Calculated properties

crystal	case	method	remark	TS energy shift, covered minus clean surface, gas-referenced [eV]
the reaction Rh(hfac)(CO)2* → Rh(hfac)(CO)* + CO* on Rh(211) precovered with 1.1 hfac per nm²	1.78 nm² cell, hfac: hexafluoroacetylacetonate	r2SCAN+rVV10//rev-vdW-DF2	the same calculation in rev-vdW-DF2 missed its lab check on clean surfaces' barriers; the slab's lower magnetic state isn't used; it binds differently on the clean surface	0.42